First-principles data

[transition-state theory on HSE06-D3(BJ)//r2SCAN+rVV10] non-crystalline SiO2 with 4.1 surface OH groups per square nanometer, (tert-butylimido)tris(dimethylamido)tantalum adsorbed, 1.45 nm² cell, gas at 10 Pa (remark: not checked against measurements; one patch of a glass that a learned potential made; the slab has a lower form): lg θeq for molecular adsorption at 250 °C, with no reactions considered = -2.2